| Compound | Space group | System | Theory | Remark | Result | measured |
|---|---|---|---|---|---|---|
| hcp Hf | - | - | PBEsol | doubtful | mean distance to the nearest neighbour 3.099 Å; mean distance from the Hf site to its 12 nearest neighbours 3.133 Å | - |
| ScAl3O6 | Cm | biaxial ε∥ = -0.5%, (100) plane | rigid-ion Morse (force field) | - | energy relative to the unstrained cell 0.143 meV/atom; mean in-plane stress, positive in tension -0.510 GPa | - |
| Ga4Al4P3As5 | Pm | +1.6% uniaxial strain along [010] | PBEsol | - | mean electron effective mass 0.15 electron masses | - |
| HgZn3S4 | Pm | biaxial ε∥ = +2%, (010) plane | HSE06@PBE | - | calculated band gap 1.95 eV | - |
| Al3InN4 | Cm | uniaxial strain ∥ [010]: +1.5% | HSE06@PBE | - | calculated smallest direct gap 3.547 eV | - |
| ZrNb3C4 | R-3m | - | PBEsol | - | volume 11.4 Å³ per atom | - |
| Pb3SSeTe | P3m1 | - | AM05 | - | volume 29.3 Å³ per atom | - |
| HfTi2MoSi4 | Pmm2 | - | r2SCAN | - | density of states within about 0.2 eV of the Fermi level 0.496 states/eV per atom | - |
| anti-La2O3-type Mg3Sb2 | - | uniaxial strain ∥ [0001]: -1.6% | PBEsol | - | lattice constant a 4.572 Å; lattice constant c 7.065 Å; density 4.109 g/cm³; mean distance to the nearest neighbour 2.875 Å; shortest distance from Sb to its first shell of neighbours 2.826 Å; longest distance from Sb to its first shell of neighbours 3.073 Å | unstrained Mg3Sb2 (D5_2, P-3m1): a = 4.573, c = 7.229 Å; unstrained Mg3Sb2 (α, P-3m1): density = 4.088 g/cm³ |
| ZrTaNb4N6 | P3m1 | biaxial ε∥ = -0.75%, (0001) plane | PET-MAD-S 1.6 (machine-learned potential) | - | energy relative to the unstrained cell 2.365 meV/atom; mean in-plane stress, positive in tension -4.740 GPa | - |
| SbB5N6 | P3m1 | - | MACE-MPA-0 (machine-learned potential) | without LO-TO splitting | highest zone-center phonon frequency 1180 cm⁻¹ | - |
| HfZr3N4 | P-3m1 | ordered P-3m1 structure with 25% unlike-atom pairs | PET-OMAD-S (machine-learned potential) | - | shear modulus (Hill average) 147.2 GPa; Young's modulus (Hill average) 364.0 GPa; highest zone-centre vibration of the computed cell 633.8 cm⁻¹; energy relative to the P-6m2 order 0.029 meV/atom | - |